Computed values

Q: What does PET-OMat-S (machine-learned potential) give for CrVO4-type VFeO4 (shear strain of +0.75% between the [010] and [001] directions)?
A: The E_strain is 0.135 meV/atom and the shear stress component is 0.432 GPa.

Task: estimate the MACE-MPA-0 (machine-learned potential) result for InGaS3 (space group R-3) (+1.5% uniaxial strain along [0001]).
Answer: E_strain 1.446 meV/atom and tension-positive uniaxial stress 1.506 GPa

Q: What does MACE-MPA-0+D3(BJ) (machine-learned potential) give for SnGe4SiN8 (space group Pm) (-2.4% uniaxial strain along [100])?
A: The E_strain is 2.927 meV/atom and the tension-positive uniaxial stress is -3.096 GPa.

Task: estimate the MACE-MPA-0 (machine-learned potential) result for YNbO4 (space group P21) (-2.4% biaxial strain in the (100) plane, other dimensions held).
Answer: E_strain 15.44 meV/atom and avg. in-plane stress (+ = tension) -8.397 GPa

Q: What does PBE give for FeSbAs (space group Pmn21) (+1% biaxial strain in the (001) plane, other dimensions held)?
A: The E_strain is 3.161 meV/atom and the avg. in-plane stress (+ = tension) is 2.873 GPa.

Q: What does PET-OMat-S (machine-learned potential) give for NbAs (space group I41md) (+1% biaxial strain in the (110) plane)?
A: The E_strain is 3.739 meV/atom and the avg. in-plane stress (+ = tension) is 3.343 GPa.

Q: What does PET-OMat-S (machine-learned potential) give for Zn2Mg2S2SeTe (space group P1) (-1% (001) biaxial strain)?
A: The E_strain is 1.289 meV/atom and the avg. in-plane stress (+ = tension) is -0.823 GPa.

Q: What does PET-OMat-S (machine-learned potential) give for Nb7Co6 (space group R-3m) (+0.75% biaxial strain in the (0001) plane)?
A: The E_strain is 1.476 meV/atom and the avg. in-plane stress (+ = tension) is 2.168 GPa.

Task: estimate the SevenNet-l3i5+D3(BJ) (machine-learned potential) result for BiTaO4 (space group Cmc21) (+1.5% uniaxial strain along [100], other dimensions held).
Answer: E_strain 3.633 meV/atom and tension-positive uniaxial stress 5.478 GPa

Q: What does PBEsol give for GeSi3O8 (space group Immm) (+4.5% shear strain between [010] and [100])?
A: The E_strain is 11.78 meV/atom and the shear stress component is 10.15 GPa.

Q: What does r²SCAN+D3(BJ) give for t-Te (+0.8% [1-100] uniaxial strain)?
A: The E_strain is -0.005 meV/atom and the tension-positive uniaxial stress is 0.154 GPa.

Q: What does MACE-MPA-0 (machine-learned potential) give for SnHf2SiO8 (space group I-4m2) (+1% (001) biaxial strain)?
A: The E_strain is 2.446 meV/atom and the avg. in-plane stress (+ = tension) is 3.132 GPa.

Task: estimate the LDA result for HgCd5Se3Te3 (space group Cm) (+0.5% [100] uniaxial strain).
Answer: E_strain 0.079 meV/atom and tension-positive uniaxial stress 0.187 GPa

Task: estimate the PET-OMat-S (machine-learned potential) result for ScVAs2 (scandium vanadium arsenide) (space group R-3m) (-0.8% (0001) biaxial strain).
Answer: E_strain 0.872 meV/atom and avg. in-plane stress (+ = tension) -1.030 GPa

Q: What does GFN1-xTB (tight binding) give for a sheet of NbMo2ReS8 (+3% biaxial strain in its plane)?
A: The E_strain is 15.88 meV/atom and the mean in-plane stress (σxx + σyy)/2 (negative in compression) is 2.648 N/m.

Q: What does CHGNet 0.3.0 (machine-learned potential) give for LiBO2 (space group P21/c) (-1.5% [001] uniaxial strain) (remark: doubtful: it relaxed to a cell whose proportions differ from the given one's by over 8%)?
A: The E_strain is 0.142 meV/atom and the tension-positive uniaxial stress is -0.336 GPa.